DFT results

With DFT (PBEsol), we obtain for B32 LiAl ((111) biaxial strain, ε∥ = +2%, ε⊥ = 0) an avg. NN distance rNN of 2.734 Å, a minimum first-shell distance around Al of 2.739 Å and a longest Al–X distance (X = first-shell neighbor) of 2.785 Å.

With DFT (PBEsol), we obtain for LaBi₂ (Cmmm, #65) a V/N of 30.9 Å^3/atom.

With MACE-MPA-0 (machine-learned potential), we obtain for InSbS₄ (Cmmm, #65) (remark: without LO-TO splitting) a highest optical phonon frequency at Γ of 311 cm^-1.

With DFT (r2SCAN), we obtain for La₂YScO₆ (Amm2, #38) (under 10 GPa pressure) (remark: doubtful) a directionally averaged hole effective mass (harmonic mean) of 1.196 m_0.

Calculations on CsNaH₂ (R-3m, #166) with HSE06@PBE yield a calculated minimum vertical band gap of 3.429 eV.

With DFT (PBE), we obtain for Ru₃RhAl₄ (Im-3m, #229) (remark: without LO-TO splitting) a highest optical phonon frequency at Γ of 349 cm^-1.

With DFT (PBE), we obtain for RhCu (P3m1, #156) an electronic density of states near the Fermi level (within about 0.2 eV) of 1.048 states/eV per atom and a mean carrier speed at the Fermi energy of 3.396 10⁵ m/s.

Calculations on Ni2AsBr (P-6m2) (on the lattice of Ni2PBr) with hybrid DFT (HSE06) yield a calculated bandgap energy of 0.00 eV.

Calculations on AgCuAs2S2 (Pmc21) with PET-OMAD-S (machine-learned potential) yield a G_Hill of 19.30 GPa and a Young's modulus E in the Hill approximation of 52.65 GPa.

With DFT (PBEsol), we obtain for CsGaTe2 (C2/c) (-2% biaxial strain in the (010) plane) (remark: doubtful) a directionally averaged hole effective mass (harmonic mean) of 0.769 m_0.

Calculations on TiSi₃O₈ (P-4m2, #115) (+1% [001] uniaxial strain) with PET-OMat-S (machine-learned potential) yield a V/N of 19.1 Å^3/atom.

With PBE0@PBE, we obtain for In2GaAlO6 (P-6m2) a calculated bandgap energy of 4.20 eV.

Calculations on HfTaMoC₃ (C2/c, #15) with PET-MAD-S 1.6 (machine-learned potential) yield a formation energy from the elements of -0.62 eV/atom.

With DFT (PBE), we obtain for Si₂GeSn (P-4m2, #115) (+0.8% [110] uniaxial strain) a strain-induced change in total energy of 0.384 meV per atom and an axial stress under uniaxial loading (tensile positive) of 0.666 GPa.

With PBEsol0, we obtain for YGa3Al4N8 (Cm) a calculated bandgap energy of 4.29 eV.

Calculations on Mo3SnS4Se4 (Pmm2) with WC yield a calculated bandgap energy of 0.00 eV.

With DFT (PBEsol), we obtain for WMoO₆ (Fm-3m, #225) (biaxial ε∥ = +2%, (001) plane) a strain-induced change in total energy of 16.74 meV per atom and a mean in-plane stress σ∥ (positive = tensile) of 10.73 GPa.

With DFT (PBEsol), we obtain for GaYN₂ (P3m1, #156) a V/N of 14.6 Å^3/atom.

Calculations on NbTiAl₁₀ (P312, #149) with DFT (PBEsol) yield a formation energy from the elements of -0.20 eV/atom.

With SevenNet-l3i5 (machine-learned potential), we obtain for FeBiBr (Pmn21) a lowest optical phonon frequency at Γ (imaginary shown as negative) of 45.88 cm^-1.

Calculations on Ta₄Ru₂N₃ (C2/m, #12) (biaxial ε∥ = +1.5%, (001) plane) with LAK yield an electronic density of states near the Fermi level (within about 0.2 eV) of 0.513 states/eV per atom.

Calculations on rutile SnO₂ (P4₂/mnm, #136) (-2% [100] uniaxial strain) with DFT (PBEsol) yield a directionally averaged hole effective mass (harmonic mean) of 1.685 m_0, a strain-induced change in total energy of 1.781 meV per atom and an axial stress under uniaxial loading (tensile positive) of -2.024 GPa.

With MACE-MPA-0 (machine-learned potential), we obtain for TaNbS5 (I4mm) a formation energy from the elements of -0.46 eV/atom.

With HSE06@PBE, we obtain for Na₂PtH₆ (Fm-3m, #225) (biaxial ε∥ = +2%, (001) plane) a calculated minimum vertical band gap of 5.253 eV.